DFT results

(11-20) Hg2Mg7 surface (space group P-3m1, trigonal) by r²SCAN => adsorption energy of whole H2O in r2SCAN -0.65 eV
RbSbSe2 (space group C2/c) by r2SCANh => magnetic moment 0.00 μB/atom
Al2Nb3 (space group P4/mbm, tetragonal) by r²SCAN => magnetic moment 0.00 μB/atom
Bi7RhBr8 (space group P21/c), interstitial Na by r2SCAN+rVV10, against HSE06's band edges => defect's donor level, below the conduction-band bottom 0.27 eV, defect's acceptor level, above the valence-band top 1.04 eV, defect's deepest level, from the nearer band edge 0.27 eV
MgPTe3 (space group C2/m, monoclinic) by r2SCAN+rVV10 => computed band gap 1.05 eV
In31HfSb32 (space group P-43m, cubic) by r2SCAN+rVV10 => shear modulus 20 GPa, Young's modulus 52 GPa
AlAsSe3 (space group Cmc21, orthorhombic) by an optimally tuned hybrid (PBE-based, with a spin-orbit correction) => computed excess of the least direct gap over the band gap, by the optimally tuned hybrid 0.30 eV
CoRb3F6 (space group Fm-3m, cubic) by r2SCAN+rVV10 => magnetic moment 0.00 μB/atom